Formula, System, Functional, Remark, Result
"interstitial O atom at the asymmetric Σ75 interface joining (3 -4 0) and (2 -11 10) faces of fcc Ir grains, 52.2° misorientation", "number 120 of 132 candidate sites, most stable first, ranked by a machine-learned force field, solute areal density 0.9 nm⁻²", r²SCAN + Landauer transport, this method missed its lab check on pure metals' clean boundaries, "segregation-induced change in GB specific resistance 0.057 fΩ m²; AR 0.644 fΩ m²; mean probability of electron backscattering into the (3 -4 0) grain for incidence from that grain 56.9 %; mean probability of electron backscattering into the (2 -11 10) grain for incidence from that grain 56.3 %; area-normalised Landauer conductance, G/A 0.8788 ×10¹⁵ S/m²"
Zn at the Σ19 (331)[1-10] symmetric tilt grain boundary in fcc Cu, "substituting for Cu, 0.9 solute atoms per nm²", r²SCAN + Landauer transport, this method missed its lab check on pure metals' clean boundaries; may not be converged, "segregation-induced change in GB specific resistance 0 fΩ m²; AR 0.255 fΩ m²; average reflection probability R 22.8 %; area-normalised Landauer conductance, G/A 0.8932 ×10¹⁵ S/m²"
Mg at the Σ3 (112)[1-10] coherent twin boundary in bcc W, "substitutional (W replaced), solute loading 8.13 atoms per nm²", PBEsol+SOC + Landauer transport, the same calculation in r2SCAN missed its lab check on pure metals' clean boundaries; the functionals differ widely on the added resistance; may not be converged, "segregation-induced change in GB specific resistance 0.48 fΩ m²; AR 1.67 fΩ m²; average reflection probability R 56.6 %; area-normalised Landauer conductance, G/A 0.3393 ×10¹⁵ S/m²"
O solutes at the symmetric Σ11 (113)[1-10] tilt boundary in fcc Al, "solute in interstitial positions, 1.08 per nm² of boundary area", PBEsol + Landauer transport, the same calculation in r2SCAN missed its lab check on pure metals' clean boundaries; may not be converged, "segregation-induced change in GB specific resistance 0.043 fΩ m²; AR 0.333 fΩ m²; average reflection probability R 33.5 %; area-normalised Landauer conductance, G/A 1.007 ×10¹⁵ S/m²"